First-principles data

compound & symmetry & theory & result & lab value \\
\hline
monoclinic Ga$_2$InSb$_3$ & Cc & DFT-r2SCAN & density 5.56 g/cm³; energy above competing phases 9 meV/atom; cohesive energy 2.85 eV/atom & - \\
rhombohedral Li$_8$As$_2$Te & R$\bar{3}$m & DFT-r2SCAN & density 2.82 g/cm³; energy above competing phases 15 meV/atom; cohesive energy 2.78 eV/atom & - \\
tetragonal La$_5$CS$_4$ & I4/m & DFT-r2SCAN & density 5.59 g/cm³; energy above competing phases 14 meV/atom; cohesive energy 5.91 eV/atom; states at Fermi level 0.42 per eV per atom & - \\
orthorhombic BiGaLaSb & C222$_1$ & DFT-r2SCAN & density 7.70 g/cm³; energy above competing phases 28 meV/atom; cohesive energy 3.65 eV/atom; states at Fermi level 0.17 per eV per atom & - \\
orthorhombic Ti$_2$ScN$_2$ & Immm & DFT-r2SCAN & density 4.55 g/cm³; energy above competing phases 48 meV/atom; cohesive energy 6.29 eV/atom; states at Fermi level 0.51 per eV per atom & - \\
tetragonal BiZr$_2$Sc & P4$_2$/mmc & DFT-r2SCAN & density 7.82 g/cm³; energy above competing phases 163 meV/atom; cohesive energy 4.71 eV/atom; states at Fermi level 0.98 per eV per atom & - \\
rhombohedral ZnCdTeSe & R3m & DFT-r2SCAN & density 5.56 g/cm³; energy above competing phases 33 meV/atom; cohesive energy 2.51 eV/atom & - \\
orthorhombic Be$_2$ZnSe$_3$ & Imm2 & r²SCAN+rVV10 & density 4.74 g/cm³; energy above competing phases 13 meV/atom; cohesive energy 3.82 eV/atom & - \\
trigonal dysprosium oxysulfide & P$\bar{3}$m1 & r²SCANh & density 7.94 g/cm³; energy above competing phases -116 meV/atom & density 7.88 g/cm³ (X-ray) \\
hexagonal MgNaBO$_3$ & P6$_3$/mmc & DFT-r2SCAN & density 2.86 g/cm³; cohesive energy 5.52 eV/atom & - \\
Zr3TaN2 & P4/nmm & DFT-r2SCAN & density 8.76 g/cm³; energy above competing phases 53 meV/atom; cohesive energy 7.06 eV/atom; states at Fermi level 0.36 per eV per atom & - \\
orthorhombic Al$_4$SiC$_4$ & Pnma & r²SCAN+rVV10 & density 3.05 g/cm³; energy above competing phases 33 meV/atom; cohesive energy 5.84 eV/atom & Al4SiC4 (hexagonal, P63mc): density 3.03 g/cm³ \\
tetragonal InAgGeSe$_4$ & I$\bar{4}$ & DFT-r2SCAN & density 5.43 g/cm³; energy above competing phases -10 meV/atom; cohesive energy 3.20 eV/atom & - \\
orthorhombic V$_3$CAs & Cmcm & DFT-r2SCAN & density 6.65 g/cm³; energy above competing phases 23 meV/atom; cohesive energy 5.50 eV/atom; states at Fermi level 0.66 per eV per atom & - \\
tetragonal Ag$_3$Pd$_2$Li & P4/mmm & r²SCAN+rVV10 & density 9.69 g/cm³; energy above competing phases 72 meV/atom; cohesive energy 3.44 eV/atom; states at Fermi level 0.20 per eV per atom & - \\
rhombohedral Al$_4$Co$_2$Mn & R$\bar{3}$m & DFT-r2SCAN & density 5.03 g/cm³; energy above competing phases 21 meV/atom; cohesive energy 4.28 eV/atom; states at Fermi level 0.33 per eV per atom & - \\